Computed values

With DFT-r2SCAN, we obtain for KLaCu2As2 (P-3m1) a mean atomic volume of 23.2 Å3/atom.